Computed values

We ran Boltzmann equation in r²SCAN, with Nb's mass set to 27 on monoclinic aluminium niobate (space group C2/m) (temperature: 300, mass of: Nb, mass: 27.0) and found that its relative coherence contribution to the lattice thermal conductivity at 300 K (BTE, r2SCAN, one element's mass changed) is 3.08 %, its four-phonon scattering fraction for heat-carrying modes at 300 K from the Boltzmann transport equation with r2SCAN and an altered atomic mass for one element is 4.0 %, its mean free path above which phonons carry half of the heat at 300 K (Boltzmann transport equation, r²SCAN, altered mass for one element) is 71.9 nm, its κL along a at 300 K (BTE, r2SCAN, one element's mass modified) is 16.51 W/(m·K), its b-axis lattice thermal conductivity at 300 K (BTE, r2SCAN) with the atomic mass of one element changed is 20.41 W/(m·K) and its κph ∥ c (300 K, phonon BTE, DFT-r2SCAN, modified mass for one element) is 19.07 W/(m·K).